Q: What does PBEsol ΔSCF on r2SCAN+rVV10 geometries give for a surface Mg atom (bonded to 5 O, and to N of the adsorbate; 0.1 Å above the adsorbate-free surface's top heavy atom) beside intact adsorbed HNMe2 on pristine MgO(100) (surface coverage 0.71 nm⁻²)?
A: The XPS chemical shift of Mg 2p3/2 from the substrate component is 0.37 eV.